{"compound": "Tl2CdGeTe4", "space_group": "I-42m", "method": "r²SCAN and r²SCAN+rVV10", "static permittivity": 26.2}
{"compound": "Mg3Ga2S6", "space_group": "R3", "method": "r2SCAN", "static permittivity": 7.5}
{"compound": "NaSr4Sb3O12", "space_group": "P21/c", "method": "r2SCAN", "static permittivity": 18.1, "experiment": "NaSr4Sb3O12 (cubic): static permittivity = 8.36 (at 1 MHz)"}
{"compound": "CsHoS2", "space_group": "R-3m", "method": "r²SCAN and r²SCAN+rVV10", "static permittivity": 11.6}
{"compound": "KLiSe", "space_group": "P4/nmm", "method": "r2SCAN", "static permittivity": 7.8}
{"compound": "BaCa2S3", "space_group": "P-3m1", "method": "r²SCAN and r²SCAN+rVV10", "static permittivity": 11.6}
{"compound": "ZnBeSe2", "space_group": "I-42d", "method": "r2SCAN", "static permittivity": 8.7}
{"compound": "Ag(C2H6N2S)(CN)", "space_group": "P-1", "method": "r²SCAN and r²SCAN+rVV10", "static permittivity": 4.7}